We ran optB88-vdW//rev-vdW-DF2 on the elementary step Al(N(CH₃)₂)(Cp)* → Al(Cp)* + N(CH₃)₂* on the Al/Co termination of CoAl(110) (remark: this method puts whole depositions too far uphill) and found that its reaction energy (each species adsorbed separately) is 0.22 eV.
When the band of the twist of SiH2 bonded to Ge and Si (mixed with the rock of SiH3 bonded to Si; wag of SiH2 bonded to Ge and Si; one mode per cell) at the reacting site after the step Si2H6(g) → Si2H5* + H* (at the two atoms of one dimer (bare Si and bare Ge)) on Si(001)-(2×1) slab with the remaining surface sites passivated by hydrogen (slab model with a cell area of 2.4 nm²) is calculated with r²SCAN+rVV10 (remark: not checked against measurements; this method's intensities are noisy on Si and Ge, and weak ones by twofold or more; the product may have lower forms), the infrared intensity (per cell, field normal to the surface) is 4.0 km/mol.
When O_i in low-density a-InGaZnO₄ (ρ = 4.75 g/cm³) (site with a peroxide configuration at q = 0, O–Zn = 2.01 Å and O–In = 2.25 Å on one O, O–Ga = 1.90 Å and O–In = 2.27 Å on the other) is calculated with HSE06 (relaxed in HSE06) (remark: a learned potential made the glass; not checked against measurements, and a related check on crystals missed; the RPA puts such levels lower in energy; one site in one model), the transition level below conduction band (0/-2) is 1.02 eV.
When rhombohedral Ni₃Se₂ (R32) (r2SCAN-relaxed structure) is calculated with LAK + Boltzmann transport with a constant mean free path (remark: the same calculation in r2SCAN missed its lab check), the ordinary weak-field Hall coefficient at 295 K (negative if electron-like) (field along a) is -1.22 ×10⁻¹⁰ m³/C, the ordinary weak-field Hall coefficient at 295 K (negative if electron-like) (field along c) is -1.41 ×10⁻¹⁰ m³/C and the ordinary weak-field Hall coefficient at 295 K (negative if electron-like) (averaged over directions) is -1.28 ×10⁻¹⁰ m³/C.
When gaseous Mo(NtBu)Br2 (name: dibromo(tert-butylimido)molybdenum) is calculated with binary-encounter-Bethe (BEB) theory on Hartree-Fock orbitals with an ωB97M-V threshold (remark: not checked against measurements; Hartree-Fock's electronic state may differ from DFT's), the total electron-impact ionization cross section at 70 eV is 23.6 Å², the total electron-impact ionization cross section at 100 eV is 22.8 Å², the total electron-impact ionization cross section at 200 eV is 17.9 Å², the total electron-impact ionization cross section at 500 eV is 10.4 Å² and the total electron-impact ionization cross section at 1000 eV is 6.30 Å².
We ran HSE06 on r²SCAN geometries on an In atom (bonded to 6 O; to 5 O without the defect; 2.30 Å from the defect) at an O vacancy (charge +2; the missing O was bonded to 2 In, 1 Ga and 1 Zn; nearest metals Ga at 2.1 Å, In at 2.3 Å, Zn at 2.5 Å, In at 2.7 Å and Ga at 3.6 Å) in amorphous indium gallium zinc oxide with an atomic ratio of In:Ga:Zn = 1:3:2 (remark: such values missed their lab check, which had only other elements; a learned potential made the glass; includes a lasting rearrangement of the glass; the sign means little, as η is near 1) and found that its quadrupole coupling C_Q of ¹¹⁵In is -263 MHz.
When As_Si in NiSi(010) (Ni/Si-terminated, site depth 3.3 Å) (unit cell with b < a < c) is calculated with BEEF-vdW on rescaled rev-vdW-DF2 geometries (remark: the same calculation in rev-vdW-DF2 missed its lab check on pure metals), the substitution energy (As taken from gaseous AsH3 minus 3/2 H2, Si returned to solid Si) is 0.01 eV and the segregation energy (from the like site 5.0 Å deep, negative if this site is favored) is -0.01 eV.
When the point defect Ge(In) in wurtzite InN (in the q = +1 charge state) is calculated with DFT (r2SCAN), the displacement of Ge from the lattice site is 0.01 Å.
We ran rev-vdW-DF2 on the dissociation of adsorbed SiI₃ into adsorbed SiI₂ and adsorbed I on the Si-terminated (021) surface of C49-TiSi₂ (indexed with a < c < b) (remark: the surface itself rearranges; DFT didn't follow the whole path; the saddle is mainly another motion than the bond's breaking) and found that its I-Si distance in the transition state (breaking bond) is 2.61 Å, its magnitude of the transition state's imaginary frequency (rigid slab) is 15 cm-1, its net Bader charge on the adsorbate in the transition state is -0.61 e and its zero-point correction to the forward barrier is 0.00 eV.
When the gas-phase dissociative electron attachment e⁻ + AuMe(C2H4) → Au(C2H4)⁻ (as loosely held pieces) + CH3 is calculated with CCSD(T)//ωB97X-D3(BJ) (remark: not checked against measurements), the thermochemical threshold energy at 0 K is 1.33 eV.
We ran r²SCAN on r²SCAN+rVV10 geometries on the reaction Ti-O + H2 → Ti-H + H-O of one molecule with one Ti-O bond in TiO₂ glass (one site picked for a low-lying product, d(Ti–O) = 1.82 Å, ∠Ti–O–Ti = 146°, attacked Ti bound to 5 O, leaving O to 2 Ti) (remark: barely checked against measurements; a learned potential made the glass; other bonds change too; probably about 0.2 eV too low, to judge by coupled cluster on molecules; the search is unsure in glasses with a metal; reducing the cations instead may be far more favourable; the attacked bond doesn't fully break) and found that its transition-state energy (relative to the free gas and the empty glass) is 1.55 eV and its activation barrier (from the molecule's lowest state beside the bond) is 0.74 eV.
When the band of the C-C stretch of CH bonded to two C and Hf (mixed with the bend of CH bonded to two C and Hf; the 4th highest in wavenumber of 4 such; one mode per cell) at the reacting site after the step O-H* + Hf(MeCp)2Me(OMe) → O-Hf(MeCp)2(OMe)* + CH4 on OH-terminated α-Al₂O₃(0001) with 15.3 bridging OH nm⁻² (slab model with a cell area of 1.4 nm²) is calculated with DFT (PBEsol) (remark: such values missed their lab check in r2SCAN+rVV10; the product may have lower forms), the harmonic wavenumber is 1254 cm-1.
When an O atom (bonded to 1 Ga and 2 Zn; to 2 Ga and 2 Zn without the defect; 2.51 Å from the defect) at an O vacancy holding one H (charge -1; as H on metal; the missing O was bonded to 2 Ga and 2 Zn; nearest metals Ga at 1.1 Å, Ga at 1.7 Å, Zn at 2.5 Å, Ga at 3.2 Å and Zn at 3.4 Å) in a-Ga-Zn-O (cation ratio Ga:Zn = 2:1) is calculated with DFT (r2SCAN) (remark: such values missed their lab check; a learned potential made the glass; metals trap two of the electrons, and in HSE06 such forms are almost never as stable as charge +1; includes a lasting rearrangement of the glass), the quadrupole coupling C_Q of ¹⁷O is 4.46 MHz and the field-gradient asymmetry η is 0.88.
When a single Ir atom adsorbed on clean TiC(100) is calculated with r²SCAN+rVV10, the distance to the nearest C atom (at the easiest hop's saddle) is 1.89 Å, the height above the clean surface's outermost atom (at the easiest hop's saddle) is 1.66 Å, the Bader charge (at the easiest hop's saddle) is -0.34 e and the magnitude of its Hirshfeld spin moment (at the easiest hop's saddle) is 0.00 μB.
We ran r²SCAN+rVV10 on Al,Sc-codoped polar orthorhombic (Pca2_1) ZrO₂ with Al on 3.12% and Sc on 3.12% of the cation sites and compensating vacancies on 1.56% of the O sites (0 GPa, Zr₃₀AlScO₆₃ quasirandom supercell, single configuration, single domain, 1-axis on the long axis, 3-axis on the polarization vector as defined from cubic fluorite) (remark: not checked against measurements) and found that its elastic constant C11 is 333 GPa, its elastic constant C22 is 378 GPa, its elastic constant C33 is 375 GPa, its elastic constant C23 is 124 GPa, its elastic constant C13 is 97 GPa and its elastic constant C12 is 133 GPa.
When an antiparallel bilayer of H-MoTe2 sliding from AbA BaB to AbA CbC stacking (stacking sequence read from the bottom up, capital letters denote anions) is calculated with r²SCAN+rVV10 (remark: not checked against measurements), the interlayer binding energy (in AbA BaB stacking) is 22.18 meV/Å², the sliding barrier (out of AbA BaB stacking) is 39.36 meV per unit cell, the sliding barrier per area (out of AbA BaB stacking) is 3.635 meV/Å², the sliding barrier (out of AbA CbC stacking) is 2.87 meV per unit cell and the peak interlayer shear stress (out of AbA BaB stacking) is 672 MPa.